Calculated properties

Formula; System; Method; Remark; Site-projected moment of Sn (Hirshfeld scheme) [μ_B]; Total spin magnetic moment [μ_B]
single Sn atom on S-deficient freestanding monolayer 1T-TiS₂, one S atom removed from the top surface; at the site where it settles coming from above; r2SCAN+rVV10; the spin state depends on the k-mesh; 0.09; 1.17
one Sn atom on a free-standing GaSe monolayer missing one Se atom from its upper face; at the minimum-energy position; r2SCAN+rVV10; -; 0.00; 0